Simulation summary

Formula  Case  Method  Remark  log10 of the Ru(0001)/SiO₂ uptake rate ratio at 150 °C  log10 of the Ru(0001)/SiO₂ uptake rate ratio at 250 °C  log10 of the Ru(0001)/SiO₂ uptake rate ratio at 350 °C
clean (0001) surface of ruthenium in comparison with amorphous SiO₂ bearing 4.1 OH per square nanometer  initial uptake of hydridodimethylaluminium with no inhibitor, precursor pressure of 10 Pa  transition-state theory on r2SCAN+rVV10 (no better than guessing on published processes)  this method missed its lab check on sticking probabilities; first steps on ideal surfaces, not a film's selectivity; one patch of a glass that a learned potential made; the slab has a lower form; this approach missed its lab check on selectivity; uptake on Ru(0001) may be too high  0.0  0.0  0.0